DFT results

With LAK, we obtain for tetragonal ordered Mg0.5Zn0.5Cl2 (space group P-4m2, #115) (-2% strain applied along the [110] axis) (remark: doubtful) a harmonic mean of the directional hole effective masses of 1.840 mₑ.
With GGA-PBEsol, we obtain for chalcopyrite zinc silicon arsenide (-3% biaxial strain parallel to (100)) (remark: doubtful) an out-of-plane strain normal to (100) of 2.917 %.
Calculations on orthorhombic perovskite scandium aluminate (-1.5% strain applied along the [001] axis) with GGA-PBEsol (remark: doubtful: the differences between the cells may be largely numerical noise or rounding) yield an electron band mass of 2.76 mₑ.
With MACE-MPA-0+D3(BJ) (machine-learned potential), we obtain for tetragonal Cs2NaAuCl6 (space group I4/mmm, #139) a heat of formation of -1.49 eV per atom.
With GGA-PBE, we obtain for a freestanding sheet of GeTaVS6 (uniaxially strained in-plane by +6%, normal to a shortest lattice vector) a total energy per atom referenced to zero strain of 23.52 meV per atom and an in-plane uniaxial stress (+ tensile, − compressive) of 3.448 N/m.
Calculations on orthorhombic Ru3NiCuAl3 (space group Amm2, #38) (-0.5% biaxial strain parallel to (001)) with r²SCAN yield a calculated VBM–CBM gap of 0.00 eV.
With SevenNet-0 (machine-learned potential), we obtain for tetragonal Sn3S2Se (space group I4/mmm, #139) a heat of formation of -0.41 eV per atom.
With GGA-PBE, we obtain for monoclinic ordered AlP0.5As0.5 (space group Cm, #8) a density of 2.995 g/cm^3, a mean NN distance of 2.414 Å, an a-axis length of 20.64 Å, a unit cell dimension b of 3.974 Å, a unit-cell parameter c of 6.877 Å and an angle β between the conventional lattice vectors a and c of 109.4 degrees.